Simulation summary

When cubic BiLi₃ is calculated with PBE0@PBE, the calculated Eg is 1.45 eV. Measurements on it find a band gap of 0.7 eV (thermal gap). When trigonal InNaBr₄ (P3m1) is calculated with HSEsol, the calculated Eg is 0.42 eV. When trigonal Sn₂TiS₃Se₃ (P3m1) (-1.6% biaxial strain in the (0001) plane) is calculated with DFT (LDA), the calculated Eg is 0.00 eV. We ran DFT-r2SCAN on trigonal HfPbAu₂O₄ (P3̄m1) (on the lattice of Ag2PbHfO4) and found that its calculated Eg is 0.00 eV.